Calculated properties

[r2SCAN meta-GGA] Au2Ag2SnBi in I4mm: density of states within about 0.2 eV of the Fermi level = 0.317 states/eV per atom
[r2SCAN meta-GGA] Y4RuNi3(110) slab in P4/mmm, 9.5 Å thick film: density of states within about 0.2 eV of the Fermi level = 0.683 states/eV per atom
[DFT (PBEsol)] NiAgCu5(100) slab in I4mm, 6.6 Å thick film: density of states within about 0.2 eV of the Fermi level = 0.535 states/eV per atom
[HSE06 hybrid DFT] Sc4InGaN2(11-20) slab in P-6m2, 4.8 Å thick film: density of states within about 0.2 eV of the Fermi level = 0.421 states/eV per atom